| compound | system | theory | remark | result |
|---|---|---|---|---|
| Mo_4 on graphene | most stable flat-lying geometry | r2SCAN+rVV10 | - | d_min(Mo-Mo) in the cluster 2.23 Å; d_min(C_surf) 2.29 Å; total Bader charge of the cluster 1.30 e; ms of the cluster (Hirshfeld, net) 1.0 Bohr magnetons; adhesion energy relative to the free cluster frozen in its supported geometry (positive = bound) 1.91 eV |
| dissociation of adsorbed Al(CH3)3F into adsorbed Al(CH3)3 and F on the Al/Ir-terminated IrAl(110) surface | - | harmonic transition-state theory on r2SCAN+rVV10//rev-vdW-DF2 | the same calculation in rev-vdW-DF2 missed its lab check on barriers; a bond is so stretched that an adsorbate may be little more than its pieces | 300 °C reverse rate constant per site at unit coverages, log10(k/s⁻¹) 4.4 |
| gas-phase dissociative electron attachment e⁻ + Se(NMe2) → Se + NMe2⁻ | - | B2GP-PLYP-D3(BJ)//ωB97X-D3(BJ) | not checked against measurements | 0 K thermochemical threshold energy 2.03 eV |
| [MoOF3(HF)(H2O)](aq) | distorted octahedral geometry, doublet spin state | B3LYP-D4/C-PCM with no outer waters | - | max. harmonic vib. freq. 3858 cm⁻¹ |
| In-Ga-O in the amorphous phase (In:Ga at. ratio 3:1) | O atom (bonded to 4 In; 3.10 Å from the defect) at interstitial H (charge -1; as H on metal; nearest metals Ga at 1.5 Å, Ga at 3.0 Å, In at 3.0 Å, Ga at 3.1 Å and Ga at 3.2 Å) | r2SCAN meta-GGA | such values missed their lab check; a learned potential made the glass; usually not the lowest form at this charge | C_Q (e²qQ/h) of ¹⁷O 4.03 MHz; electric-field-gradient (EFG) asymmetry η 0.47 |
| F-terminated α-Al2O3(0001) (15.3 F/nm²) | reaction Al(NMe2)2* + F* + Ga(NMe2)3(g) → Al(NMe2)3* + GaF(NMe2)2(g) at a top Al atom (originally bonded to 3 O and 3 F), A = 1.37 nm² per surface cell | ωB97M-V//r2SCAN+rVV10 | not checked against measurements; a state may be metastable; the last uptake includes an O atom's return to its site | reaction energy ΔE for taking up the ligand 1.39 eV |
| gaseous CoH2⁺ | triplet, rearranged, cation of: cobalt dihydride | ωB97X-D3(BJ) | - | Hirshfeld atomic charge of Co 0.80 e; Hirshfeld (stockholder) charge of each H atom 0.10 e; Hirshfeld spin population on the Co atom 1.99; integrated spin density on each H atom (Hirshfeld partitioning) 0.01 |
| amorphous oxide with a metal composition of In:Ga:Zn = 5:1:3 | O atom (of a hydroxyl; neighbours Zn at 2.09 Å (which has 4 O), Zn at 2.10 Å (4 O), In at 2.21 Å (5 O); H at 0.983 Å; 0.98 Å from the defect) at an O vacancy holding two H (charge +2; as one H on metal and a hydroxyl; the missing O was bonded to 3 In and 1 Ga; nearest metals Ga at 1.8 Å, In at 2.3 Å, In at 2.3 Å, In at 2.3 Å and In at 3.5 Å) | HSE06 ΔSCF on r2SCAN geometries | a learned potential made the glass; without the cell's charged background, about 0.2 eV higher per unit of positive charge | O 1s binding energy relative to the average for oxygen in the defect-free film 1.61 eV |
| gaseous IrF3(NH2)⁺ | triplet, cation of: amidotrifluoroiridium | ωB97M-V//ωB97X-D3(BJ) | a ground state's spin is unsure; spin-contaminated | ΔE(triplet → singlet) excluding zero-point energy 0.08 eV |
| gaseous TiCl3(OH) | - | PBE0-D3(BJ) | - | dipole moment μ 2.44 D; energy of the highest-lying occupied molecular orbital -9.28 eV; theoretical HOMO/LUMO gap, ΔEH-L 6.05 eV; zero-point vibrational energy (ZPVE) 43.7 kJ/mol; S° at T = 298 K 380 J/(mol K); harmonic vibrational frequency of the most intense IR band 3937 cm⁻¹ |
| a-InGaZnO4 cooled at a rate of 270 × 10¹² K/s | O atom (bonded to 1 In, 1 Ga and 2 Zn; 3.59 Å from the defect) at interstitial H (charge -1; as a hydroxyl; nearest metals Zn at 2.5 Å, Ga at 2.6 Å, Zn at 2.6 Å, Ga at 2.8 Å and In at 2.8 Å) | HSE06 on r2SCAN geometries | such values missed their lab check; a learned potential made the glass; it may ionize in a larger cell; metals trap two of the electrons, and in HSE06 such forms are almost never as stable as charge +1 | C_Q (e²qQ/h) of ¹⁷O 4.00 MHz |
| hydrogenated amorphous silicon carbonitride (a-SiCN:H, 39 at.% H, Si36N22C28H54 cell) | reaction Si-CH3 + H2 → Si-H + CH4 of one molecule with one Si-CH3 bond, min. found across such bonds | r2SCAN+rVV10 | this method missed its lab check on reaction energies; the glass is a bond-switching model | reaction energy ΔE (from the isolated molecule and bare glass, byproduct released as gas, negative if favorable) -0.62 eV |